First-principles data

Task: estimate the rigid-ion Morse (force field) result for the (10-11) surface of zinc metagermanate ilmenite (8.2 Å thick film).
Answer: surface energy 1.88 J/m²